Computed values

When initially bare NiSi(010), in the setting Pnma, whose b is the shortest axis, after adsorbing 7.1 Br per nm² (1.13 nm² cell) is calculated with RPBE//r2SCAN+rVV10 (remark: a rebuilt layer, which a real surface needn't reach; the starting surface has a lower form), the work function (WF) is 4.87 eV and the ΔWF vs. unmodified surface is 0.33 eV.
We ran rev-vdW-DF2 on an adlayer of OH on Si/Ti-terminated C54-TiSi2(131) (axes a < b < c) (1.11 nm² cell) and found that its φ (coverage 0.9 nm⁻²) is 4.28 eV, its average net Bader charge on each adsorbate at 0.9 nm^-2 is -0.56 e, its φ (coverage 2.7 nm⁻²) is 4.14 eV, its average net Bader charge on each adsorbate at 2.7 nm^-2 is -0.56 e, its φ (coverage 5.4 nm⁻²) is 4.09 eV and its average net Bader charge on each adsorbate at 5.4 nm^-2 is -0.69 e.
We ran rev-vdW-DF2 on an adlayer of Cp on Al/Sc-terminated Al<sub>3</sub>Sc(111) (A = 2.03 nm²) and found that its φ (coverage 0.5 nm⁻²) is 4.24 eV, its average net Bader charge on each adsorbate at 0.5 nm^-2 is -0.59 e, its φ (coverage 1.0 nm⁻²) is 4.09 eV, its average net Bader charge on each adsorbate at 1.0 nm^-2 is -0.60 e, its φ (coverage 1.5 nm⁻²) is 4.01 eV and its average net Bader charge on each adsorbate at 1.5 nm^-2 is -0.61 e.
We ran RPBE on rescaled r2SCAN geometries on an unsupported (100) film with a thickness of 1.73 nm, made of Mo [Im-3m, #229] (11 ML thick) (remark: this method missed its lab check on elements' work functions) and found that its WF is 3.66 eV.
We ran rev-vdW-DF2//r2SCAN+rVV10 on the NiAl(110) surface carrying 17.3 adsorbed sulfur atoms per nm², with no adsorbates beforehand (cell area 0.92 nm²) (remark: a rebuilt layer, which a real surface needn't reach; r2SCAN+rVV10 missed its lab check on level shifts; r2SCAN+rVV10's magnetism here may be an artefact) and found that its work function (WF) is 5.60 eV and its ΔWF vs. unmodified surface is 0.72 eV.
When one Bi atom on free-standing graphene bearing a double vacancy with 4 rim substitutions alternating between N and O (adatom at its adsorption site, supercell with 70 sheet atoms) is calculated with r2SCAN+rVV10, the work function on the side with the atom is 3.68 eV.
We ran rev-vdW-DF2//r2SCAN+rVV10 on the Al(100) surface carrying 6.3 adsorbed hydrogen atoms per nm², with no termination before adsorption (cell area 1.27 nm²) (remark: r2SCAN+rVV10 missed its lab check on level shifts) and found that its work function (WF) is 4.37 eV and its ΔWF vs. unmodified surface is -0.07 eV.
We ran rev-vdW-DF2 on the Si-terminated ZrSi<sub>2</sub>(021) surface with an adsorbed layer of atomic zirconium (lattice constants c < a < b) (A = 0.92 nm²) (remark: lies above a mixture of thinner and denser layers in rev-vdW-DF2) and found that its φ (coverage 3.3 nm⁻²) is 3.46 eV, its average net Bader charge on each adsorbate at 3.3 nm^-2 is 0.89 e, its φ (coverage 5.5 nm⁻²) is 3.38 eV, its average net Bader charge on each adsorbate at 5.5 nm^-2 is 0.66 e, its φ (coverage 6.6 nm⁻²) is 3.53 eV and its average net Bader charge on each adsorbate at 6.6 nm^-2 is 0.62 e.
When Cu adatoms on a Cu(111) slab (A = 0.9 nm²) is calculated with rev-vdW-DF2, the φ (coverage 1.1 nm⁻²) is 4.69 eV, the average net Bader charge on each adsorbate at 1.1 nm^-2 is 0.02 e, the φ (coverage 17.7 nm⁻²) is 5.03 eV, the average net Bader charge on each adsorbate at 17.7 nm^-2 is -0.02 e, the φ (coverage 21.1 nm⁻²) is 5.05 eV and the average net Bader charge on each adsorbate at 21.1 nm^-2 is -0.02 e.
When an adlayer of chd on Ir(111) (1.61 nm² cell, chd: 1,3-cyclohexadiene) is calculated with rev-vdW-DF2, the φ (coverage 2.5 nm⁻²) is 3.86 eV and the average net Bader charge on each adsorbate at 2.5 nm^-2 is -0.21 e.
When a free-standing 0.82 nm diameter [100] nanowire of RuAl [Pm-3m] (12 atoms per repeat, as Al6Ru6) is calculated with RPBE on rescaled r2SCAN geometries (remark: this method missed its lab check on elements' work functions), the WF is 4.21 eV.
We ran rev-vdW-DF2 on SiF adlayer on Si-terminated NbSi<sub>2</sub>(10-12) (A = 1.53 nm²) (remark: the surface itself rearranges; at best metastable in rev-vdW-DF2; lies above a mixture of thinner and denser layers in rev-vdW-DF2) and found that its φ (coverage 12.4 nm⁻²) is 6.47 eV and its average net Bader charge on each adsorbate at 12.4 nm^-2 is -0.07 e.